DFT results

compound	method	remark	harmonic-oscillator adsorption free energy at 10 Pa, 200 °C [eV]	harmonic-oscillator adsorption free energy at 10 Pa, 300 °C [eV]	harmonic-oscillator adsorption free energy at 10 Pa, 400 °C [eV]
Al(CH3)2F adsorbed on Al/Ni-terminated NiAl(110)	r²SCAN+rVV10//rev-vdW-DF2	the same calculation in rev-vdW-DF2 missed its lab check on binding energies	-0.14	0.12	0.39
cyclo[CH(SiI3)CHCHCHCH] adsorbed on Si-terminated IrSi(011) (axes b < a < c)	rev-vdW-DF2	this method missed its lab check on binding energies	-0.33	0.00	0.33
MoO2Cl2 adsorbed on Mo/N-terminated β-Mo2N(001)	RPBE//rev-vdW-DF2	the same calculation in rev-vdW-DF2 missed its lab check on binding energies	-2.08	-1.78	-1.48
CO₂ adsorbed at the (011) face of PtSi with Si termination (axis convention b < a < c)	optB88-vdW//rev-vdW-DF2	the same calculation in rev-vdW-DF2 missed its lab check on binding energies	0.62	0.86	1.09